## orthorhombic PtSi, ε_[010] = +2%, uniaxial
WC results
electronic density of states near the Fermi level (within about 0.2 eV): 0.223 states/eV per atom

## ZrSiC2 [P63mc]
LDA results
average electron effective mass: 0.20 m_0

## Ge5 Si4 Sn1 [No. 8]
PBE results
calculated E_g: 0.35 eV

## Cd5 S5 Se1 Zn1 [No. 3]
Stillinger-Weber (force field) results
atomic volume: 24.4 A^3/atom